Simulation summary

silicon-doped HfO2 in the polar Pca2_1 phase, Si on 6.25% of cation sites, (001) film at -2% biaxial strain, one quasi-random Hf30Si2O64 cell, single domain, axis 1 the long one and 3 along the polarization as counted from fluorite by r2SCAN (remark: not checked against measurements) => effective piezoelectric coefficient d33,f of a clamped film along the film normal -2.31 pm/V
wurtzite AlN with 16.7% Mg and 8.33% Ta on the cation sublattice, (0001) film at +1% biaxial strain, one quasi-random Al36Mg8Ta4N48 cell, single domain by LDA (remark: the same calculation in r2SCAN+rVV10 missed its lab check) => effective piezoelectric coefficient d33,f of a clamped film along the film normal 9.62 pm/V
wurtzite AlN with 8.33% B on the cation sublattice, (0001) film at -1% biaxial strain, one quasi-random Al44B4N48 cell, single domain by r2SCAN (remark: the same calculation in r2SCAN+rVV10 missed its lab check) => effective piezoelectric coefficient d33,f of a clamped film along the film normal 2.62 pm/V
w-AlN with 6.25% Si and 2.08% compensating vacancies on the cation sublattice, (0001) film at +1% biaxial strain, one quasi-random Al44Si3N48 cell, single domain by r2SCAN (remark: the same calculation in r2SCAN+rVV10 missed its lab check) => effective piezoelectric coefficient d33,f of a clamped film along the film normal 4.77 pm/V
polar orthorhombic (Pca21) ZrO2 with Y on 6.25% of the cation sites and Nb on 6.25% of the cation sites, (001) film at -2% biaxial strain, one quasi-random Zr28Y2Nb2O64 cell, single domain, axis 1 the long one and 3 along the polarization as counted from fluorite by r2SCAN+rVV10 (remark: not checked against measurements) => effective piezoelectric coefficient d33,f of a clamped film along the film normal -2.63 pm/V
ZnO (wurtzite), (0001) film at -3% biaxial strain, single domain by PBEsol (remark: not checked against measurements; may be wrong, to judge by measurements) => effective piezoelectric coefficient d33,f of a clamped film along the film normal 3.38 pm/V
wurtzite Al0.75Sc0.25N with 8.33% La on the cation sublattice, (0001) film at +2% biaxial strain, one quasi-random Al32Sc12La4N48 cell, single domain by PBEsol (remark: the same calculation in r2SCAN+rVV10 missed its lab check) => effective piezoelectric coefficient d33,f of a clamped film along the film normal 17.12 pm/V
Pca2₁ Hf0.5Zr0.5O2 with 6.25% Al on cation sites, compensated by vacancies on 1.56% of O sites, (001) film at +2% biaxial strain, one quasi-random Hf15Zr15Al2O63 cell, single domain, axis 1 the long one and 3 along the polarization as counted from fluorite by LDA (remark: not checked against measurements) => effective piezoelectric coefficient d33,f of a clamped film along the film normal -5.05 pm/V
wurtzite AlN with 8.33% Mg and 8.33% Zr on the cation sublattice, (0001) film at +2% biaxial strain, one quasi-random Al40Mg4Zr4N48 cell, single domain by r2SCAN (remark: the same calculation in r2SCAN+rVV10 missed its lab check) => effective piezoelectric coefficient d33,f of a clamped film along the film normal 9.53 pm/V
Pca2₁ HfO2 with 6.25% La on cation sites, compensated by vacancies on 1.56% of O sites, (111) film at +1% biaxial strain, one quasi-random Hf30La2O63 cell, single domain, axis 1 the long one and 3 along the polarization as counted from fluorite by r2SCAN+rVV10 (remark: not checked against measurements) => effective piezoelectric coefficient d33,f of a clamped film along the film normal -2.43 pm/V
Pca2₁ ZrO2 with 3.12% Sr on cation sites, compensated by vacancies on 1.56% of O sites, (111) film at -3% biaxial strain, one quasi-random Zr31SrO63 cell, single domain, axis 1 the long one and 3 along the polarization as counted from fluorite by PBEsol (remark: not checked against measurements) => effective piezoelectric coefficient d33,f of a clamped film along the film normal -6.79 pm/V
polar o-phase of Hf0.5Zr0.5O2 (Pca2₁), (011) film at -1% biaxial strain, one quasi-random Hf16Zr16O64 cell, single domain, axis 1 the long one and 3 along the polarization as counted from fluorite by LDA (remark: not checked against measurements) => effective piezoelectric coefficient d33,f of a clamped film along the film normal -1.38 pm/V
Pca2₁ ZrO2 with 6.25% Sc on cation sites, compensated by vacancies on 1.56% of O sites, (111) film at 0% biaxial strain, one quasi-random Zr30Sc2O63 cell, single domain, axis 1 the long one and 3 along the polarization as counted from fluorite by r2SCAN (remark: not checked against measurements) => effective piezoelectric coefficient d33,f of a clamped film along the film normal -1.57 pm/V
Pca2₁ ZrO2 with 6.25% Al on cation sites, compensated by vacancies on 1.56% of O sites, (001) film at 0% biaxial strain, one quasi-random Zr30Al2O63 cell, single domain, axis 1 the long one and 3 along the polarization as counted from fluorite by r2SCAN+rVV10 (remark: not checked against measurements) => effective piezoelectric coefficient d33,f of a clamped film along the film normal -3.79 pm/V
silicon-doped ZrO2 in the polar Pca2_1 phase, Si on 6.25% of cation sites, (111) film at 0% biaxial strain, one quasi-random Zr30Si2O64 cell, single domain, axis 1 the long one and 3 along the polarization as counted from fluorite by PBEsol (remark: not checked against measurements) => effective piezoelectric coefficient d33,f of a clamped film along the film normal -2.97 pm/V
o-HfO2 (Pca2₁, polar) with 1.56% of O sites vacant and uncompensated, (111) film at 0% biaxial strain, Hf32O63 cell, single domain, axis 1 the long one and 3 along the polarization as counted from fluorite by r2SCAN (remark: not checked against measurements) => effective piezoelectric coefficient d33,f of a clamped film along the film normal -1.77 pm/V
wurtzite AlN with 16.7% Zn and 16.7% Zr on the cation sublattice, (0001) film at -3% biaxial strain, one quasi-random Al32Zn8Zr8N48 cell, single domain by LDA (remark: the same calculation in r2SCAN+rVV10 missed its lab check) => effective piezoelectric coefficient d33,f of a clamped film along the film normal 4.65 pm/V
polar orthorhombic (Pca21) ZrO2 with Ce on 6.25% of the cation sites, (111) film at -2% biaxial strain, one quasi-random Zr30Ce2O64 cell, single domain, axis 1 the long one and 3 along the polarization as counted from fluorite by PBEsol (remark: not checked against measurements) => effective piezoelectric coefficient d33,f of a clamped film along the film normal -4.42 pm/V
titanium-doped ZrO2 in the polar Pca2_1 phase, Ti on 6.25% of cation sites, (001) film at +1% biaxial strain, one quasi-random Zr30Ti2O64 cell, single domain, axis 1 the long one and 3 along the polarization as counted from fluorite by LDA (remark: not checked against measurements) => effective piezoelectric coefficient d33,f of a clamped film along the film normal -7.39 pm/V
wurtzite AlN with Mg on 8.33% of the cation sites and Hf on 8.33% of the cation sites, (0001) film at 0% biaxial strain, one quasi-random Al40Mg4Hf4N48 cell, single domain by r2SCAN+rVV10 (remark: this method missed its lab check) => effective piezoelectric coefficient d33,f of a clamped film along the film normal 6.26 pm/V
wurtzite AlN with 8.33% Ca and 8.33% Hf on the cation sublattice, (0001) film at -2% biaxial strain, one quasi-random Al40Ca4Hf4N48 cell, single domain by r2SCAN (remark: the same calculation in r2SCAN+rVV10 missed its lab check) => effective piezoelectric coefficient d33,f of a clamped film along the film normal 3.61 pm/V
wurtzite Al0.75Sc0.25N with 16.7% Y on the cation sublattice, (0001) film at -2% biaxial strain, one quasi-random Al28Sc12Y8N48 cell, single domain by PBEsol (remark: the same calculation in r2SCAN+rVV10 missed its lab check) => effective piezoelectric coefficient d33,f of a clamped film along the film normal 10.29 pm/V
Pca2₁ HfO2 with 6.25% Sc on cation sites, compensated by vacancies on 1.56% of O sites, (001) film at -1% biaxial strain, one quasi-random Hf30Sc2O63 cell, single domain, axis 1 the long one and 3 along the polarization as counted from fluorite by LDA (remark: not checked against measurements) => effective piezoelectric coefficient d33,f of a clamped film along the film normal -2.54 pm/V
polar o-phase of HfO2 (Pca2₁), (001) film at -1% biaxial strain, single domain, axis 1 the long one and 3 along the polarization as counted from fluorite by r2SCAN (remark: not checked against measurements) => effective piezoelectric coefficient d33,f of a clamped film along the film normal -2.25 pm/V
polar orthorhombic (Pca21) ZrO2 with 12.5% Ge on the cation sites, the dopants clustered on neighbouring sites, stress-free, Zr28Ge4O64 cell, single domain, axis 1 the long one and 3 along the polarization as counted from fluorite by PBEsol (remark: not checked against measurements) => effective piezoelectric coefficient d33,f of a clamped film along c -5.18 pm/V
polar orthorhombic (Pca21) ZrO2, (111) film at +1% biaxial strain, single domain, axis 1 the long one and 3 along the polarization as counted from fluorite by r2SCAN+rVV10 (remark: not checked against measurements) => effective piezoelectric coefficient d33,f of a clamped film along the film normal -1.84 pm/V
Pca2₁ Hf0.5Zr0.5O2 with 3.12% Ca on cation sites, compensated by vacancies on 1.56% of O sites, (001) film at +2% biaxial strain, one quasi-random Zr16Hf15CaO63 cell, single domain, axis 1 the long one and 3 along the polarization as counted from fluorite by r2SCAN+rVV10 (remark: not checked against measurements) => effective piezoelectric coefficient d33,f of a clamped film along the film normal -5.72 pm/V
w-AlN with 6.25% Zr and 2.08% compensating vacancies on the cation sublattice, (0001) film at +1% biaxial strain, one quasi-random Al44Zr3N48 cell, single domain by LDA (remark: the same calculation in r2SCAN+rVV10 missed its lab check) => effective piezoelectric coefficient d33,f of a clamped film along the film normal 8.82 pm/V
cerium-doped HfO2 in the polar Pca2_1 phase, Ce on 12.5% of cation sites, (111) film at 0% biaxial strain, one quasi-random Hf28Ce4O64 cell, single domain, axis 1 the long one and 3 along the polarization as counted from fluorite by LDA (remark: not checked against measurements) => effective piezoelectric coefficient d33,f of a clamped film along the film normal -1.57 pm/V
Hf0.5Zr0.5O2:(Ge,Ti) in the polar Pca2₁ phase, on 6.25% and 6.25% of cation sites respectively, stress-free, one quasi-random Hf14Zr14Ge2Ti2O64 cell, single domain, axis 1 the long one and 3 along the polarization as counted from fluorite by LDA (remark: not checked against measurements; functionals disagree widely) => effective piezoelectric coefficient d33,f of a clamped film along c -5.73 pm/V
o-Hf0.5Zr0.5O2 (Pca2₁, polar) with 3.12% of O sites vacant and uncompensated, (111) film at +2% biaxial strain, one quasi-random Hf16Zr16O62 cell, single domain, axis 1 the long one and 3 along the polarization as counted from fluorite by r2SCAN (remark: not checked against measurements) => effective piezoelectric coefficient d33,f of a clamped film along the film normal -1.83 pm/V
wurtzite ZnO with 25% Be on the cation sublattice, (0001) film at +1% biaxial strain, one quasi-random Zn36Be12O48 cell, single domain by LDA (remark: the same calculation in r2SCAN+rVV10 missed its lab check) => effective piezoelectric coefficient d33,f of a clamped film along the film normal 5.28 pm/V